compound	space group	case	theory	calculated smallest direct gap [eV]
Sb2S2Te	R-3m	ε_biax = +1.5% in the (0001) plane	PBEsol+D3	0.444